DFT results

Crystal  Space group  Functional  Calculated bandgap energy [eV]
Sc4AlSiNO8  P21/c  r2SCANh  5.1